DFT results

When Bi3TeBr7 in P3m1 is calculated with HSE06+D3, the computed least direct gap is 3.02 eV, the density is 5.87 g/cm³ and the energy above competing phases is 17 meV/atom.